* O vacancy with added H near the interface of orthorhombic Hf0.5Zr0.5O2(100) on amorphous SiO2, 0.3 Å into the orthorhombic Hf0.5Zr0.5O2 from interface 1: r²SCAN (remark: one site in one model; includes a wider rearrangement of the stack; not checked against measurements) binding energy (positive if bound) relative to interstitial H 2.8 Å into the amorphous SiO2 (Fermi level at the CBM of orthorhombic Hf0.5Zr0.5O2) 0.23 eV